Simulation summary

r2SCAN+rVV10 gives HfRbS₂ [P6₃/mmc] a magnetization M of 0.00 μB/atom. r2SCAN meta-GGA gives PbZrO3 [R-3] a magnetization M of 0.00 μB/atom.